Computed values

Within r2SCAN, an O atom (bonded to 1 In, 1 Ga and 1 Zn; to 1 In, 1 Ga and 2 Zn without the defect; 2.38 Å from the defect) at an O vacancy (charge +2; the missing O was bonded to 2 In and 1 Zn; nearest metals In at 2.5 Å, Zn at 2.6 Å, In at 2.7 Å, Ga at 3.3 Å and Ga at 3.6 Å) in amorphous InGaZnO4 of low density (4.75 g/cm³) (remark: such values missed their lab check; a learned potential made the glass; the structure isn't a minimum in HSE06; includes a lasting rearrangement of the glass) is found to have a quadrupole coupling C_Q of ¹⁷O of 4.13 MHz and a field-gradient asymmetry η of 0.19.